Computed values

Al0.75Sc0.25N (wurtzite), Y content 8.33% of cation sites, fully relaxed, single Al32Sc12Y4N48 SQS / GGA-PBEsol (remark: not checked against measurements) / a lattice parameter: 3.290 Å / cell length c: 5.014 Å
layer of adsorbed NH on Mo/Si-terminated tetragonal MoSi2(110), lateral cell area: 1.25 nm² / optB88-vdW//rev-vdW-DF2 (remark: not checked against measurements) / adlayer formation energy per adsorbate at 0.8/nm², with gaseous NH3 and H2 as reference states: -0.93 eV / adlayer formation energy per adsorbate at 2.4/nm², with gaseous NH3 and H2 as reference states: -0.82 eV / adlayer formation energy per adsorbate at 5.6/nm², with gaseous NH3 and H2 as reference states: -0.50 eV / adlayer formation energy per adsorbate at 8.0/nm², with gaseous NH3 and H2 as reference states: -0.36 eV
F-loss channel forming Ta(OH)⁻ in DEA to gaseous TaF(OH) / B2GP-PLYP-D3(BJ)//ωB97X-D3(BJ) (remark: not checked against measurements; a ground state's spin is unsure) / thermochemical threshold E_th(0 K): 6.31 eV
(10-14) MgCl2, reaction MgBr* + Cl* + HBr(g) → MgBr2* + HCl(g) at a top Mg atom (originally bonded to 5 Cl), A = 1.56 nm² per surface cell / rev-vdW-DF2//r²SCAN+rVV10 (remark: not checked against measurements) / ΔE of ligand uptake: 0.02 eV
S atom at the [1-100]-axis symmetric tilt grain boundary on the (11-24) plane of hcp Ru, most favorable interstitial site, 1 solute per 0.65 nm² of boundary / r2SCAN meta-GGA (remark: this method missed its lab check) / ΔE_seg (bulk Ru substitutional reference, negative = exothermic segregation): -2.37 eV
the gas-phase dissociation MoCl(CO) → Mo(CO) + Cl / ωB97M-V//ωB97X-D3(BJ) (remark: not checked against measurements) / bond dissociation energy (BDE) at 0 K: 4.90 eV
SiH2Cl2 on fluorinated rutile SnO2(110) (4.7 terminal F and 4.7 bridging F per nm²), coverage 0.78 per nm², reacted: split into SiF2Cl2 (with F2 from the surface, unbound) and H2 (unbound), 2 Si-H bonds opened and 1 H-H bond formed / rev-vdW-DF2//r²SCAN+rVV10 (remark: not checked against measurements; electrons probably enter the slab's conduction band, so it's sensitive to the cell and method; depends on the slab's thickness; other products may be lower) / reactive adsorption energy from the gas (negative if exothermic): -2.57 eV
WOF(a) → WF(a) + O(a) on the W(110) facet / harmonic transition-state theory on r²SCAN+rVV10//rev-vdW-DF2 (remark: the same calculation in rev-vdW-DF2 missed its lab check on barriers) / log₁₀ of the forward rate constant k_f (s⁻¹) at 200 °C: 5.1 / log₁₀ of the forward rate constant k_f (s⁻¹) at 300 °C: 6.5 / log₁₀ of the forward rate constant k_f (s⁻¹) at 400 °C: 7.5 / log10 of the site-normalized backward rate constant in s⁻¹ at unit coverages, 300 °C: 4.0
α-cristobalite SiO2(101) with 4.9 single Si-OH groups per nm², reaction O-Hf(C5H5)(NMe2)2* + NH3 → O-Hf(NH2)(NMe2)2* + CpH (co-reactant's ligand exchange; following O-H* + HfCp(NMe2)3 → O-Hf(C5H5)(NMe2)2* + HNMe2; the grafted Hf is bonded to one O of the surface), lateral cell area of 1.63 nm² / transition-state theory on rev-vdW-DF2//r²SCAN+rVV10 (remark: r2SCAN+rVV10 missed its lab check on barriers; a barrierless path may exist; a higher saddle may lie on the way; the products lie above the transition state) / common logarithm of the rate constant in s⁻¹ for the adsorbed reactant to cross the barrier at 300 °C: 1.5 / common logarithm of the rate constant in s⁻¹ for the adsorbed reactant to cross the barrier at 400 °C: 3.2
near-interface O vacancy with incorporated F in the HfO2/Si(001) stack, 0.3 Å into the amorphous HfO2 from interface 1, the upper (001) face of Si against HfO2 / r2SCAN meta-GGA (remark: one site in one model; the defect moves or rebonds away from this site; a nearby site is lower; not checked against measurements) / F binding energy at fixed charge state q = 0 (free-atom reference, positive = bound): 4.65 eV / fluorine binding energy referenced to the free atom for a Fermi level at the silicon valence band edge (positive when bound): 5.90 eV / BE relative to gas-phase atomic F (E_F = (E_C + E_V)/2 of Si, positive = favorable binding): 5.52 eV / fluorine binding energy referenced to the free atom for a Fermi level at the silicon conduction band edge (positive when bound): 5.14 eV
amorphous InZnO_x (In/Zn = 1/3), O atom (bonded to 2 In and 2 Zn at 1.91 to 2.33 Å), quenched structure 3, no defects / LAK on r²SCAN geometries (remark: such values missed their lab check; a learned potential made the glass) / ¹⁷O C_Q: -2.63 MHz
Co(0001) (clean) vs. a-SiO2 (4.1 OH nm⁻²), initial uptake of MoOF4 with no inhibitor, at 10 Pa precursor / transition-state theory on r²SCAN+rVV10 (no better than guessing on published processes) (remark: this method missed its lab check on sticking probabilities; first steps on ideal surfaces, not a film's selectivity; one patch of a glass that a learned potential made; the slab has a lower form; this approach missed its lab check on selectivity; uptake on Co(0001) may be too high) / orders of magnitude by which uptake on Co(0001) is faster than on SiO2 at 250 °C: 0.0
the aqueous cleavage of the Si-C bond of Si(OH)3-CH2SiH3 (a cluster model of SiC or SiCO) by F⁻, 3 further explicit waters, etchant at 1 mol/L, associative path / ωB97M-V/C-PCM//B3LYP-D4 (remark: this method missed its lab check; in ωB97M-V/SMD it lies below a neighboring minimum, so is no barrier from that side) / G(TS1) − G(separated reactants) for Si–F formation at 25 °C: 47.4 kJ mol⁻¹
electron-induced dipolar dissociation of gaseous CoCl2Br into Br⁻ and CoCl2⁺ / CCSD(T)//ωB97X-D3(BJ) (remark: not checked against measurements; some of this molecule's thresholds have a large triples correction) / thermochemical threshold E_th(0 K): 8.63 eV
Co [P63/mmc], (0001) cleavage with Y replacing Co atoms at the fracture plane, Y coverage 4.78 atoms nm⁻² or 1 per 4 primitive 1×1 cells, no net cell charge, cleavage through a 1.98 Å interlayer gap / r²SCAN+rVV10 on rescaled PBEsol geometries (remark: not checked against measurements) / Griffith work of fracture after relaxation (both fracture surfaces together): 2.56 J/m2
thermal ALD of CoSi2 on Si-terminated CoSi2(111) using Co(Me-amd)2 followed by SiH3Cl, doses: 10 Pa for 2 s then 100 Pa for 10 s, with 5 s purges, Me-amd: N,N'-dimethylacetamidinate / a mean-field microkinetic model on optB88-vdW//rev-vdW-DF2 (worse than guessing on published processes) (remark: this model missed its lab check; growth from the precursor alone may be false; the precursor already loosens a ligand as it lands; the model has no sink for the precursor's carbon, so any that stays limits growth; some by-products' volatility is assumed; saturation is unsure, as dense layers rebuild the surface; a dose's limit may be the assumed depth at some temperatures) / lower limit of the ALD temperature window (scanned from 50 to 400 °C): 300 °C